Calculations on Au$_{3}$Ag$_{2}$Sn in C2/m, #12 with MACE-MPA-0 (machine-learned potential) yield an average volume per atom of 19.2 Å3/atom.
With DFT (r2SCAN), we obtain for MgGeO$_{2}$ in C2/m, #12 a calculated minimum direct energy gap of 3.004 eV.
Calculations on CsCl-type AlPd (uniaxial [110] strain of -1.6%) with PET-OMAD-S (machine-learned potential) yield a lowest ω$_{opt}$(Γ) (< 0 if imaginary) of 229.0 cm-1.
With PET-OMat-S+D3(BJ) (machine-learned potential), we obtain for ScInN$_{2}$ in P4/mmm, #123 (+1.5% strain along [001], no Poisson relaxation) a lowest ω$_{opt}$(Γ) (< 0 if imaginary) of 154.4 cm-1.
With DFT-PBEsol, we obtain for K4CuCrS4 in I222 (+1% biaxial strain in the (001) plane) a distance from S to its farthest first-shell neighbor of 2.345 Å and an ε$_{⊥}$ (normal to the (001) plane) of -0.892 %.
With rSCAN, we obtain for MoAl5 in P6322 an E$_{f}$ of -0.28 eV atom⁻¹.
Calculations on Pt$_{2}$SSe$_{3}$ in P2/m, #10 with SevenNet-l3i5 (machine-learned potential) (remark: doubtful: it includes the strain energy of another functional's geometry) yield an E$_{f}$ of -0.36 eV atom⁻¹.
With DFT-PBEsol, we obtain for Hf5CN4 in R-3m (-1.5% biaxial strain in the (0001) plane) a density of states within about 0.2 eV of the Fermi energy of 0.269 states/eV per atom.
Calculations on ZnMnO$_{2}$ in C2/m, #12 with BLYP yield a highest spin moment of any atom of 4.468 μB.
Calculations on LaLuAl$_{2}$O$_{6}$ in I$\bar{4}$2m, #121 with DFT (r2SCAN) yield an orientationally averaged effective hole mass (harmonic average) of 1.130 mₑ.
Calculations on Mn2FeNi9 in P4/mmm with MEAM (force field) yield an average volume per atom of 11.3 Å3/atom.
With PET-OMat-S (machine-learned potential), we obtain for Cu$_{4}$OCl$_{2}$ in I4/mmm, #139 (pressure: 3 GPa) an average volume per atom of 14.4 Å3/atom.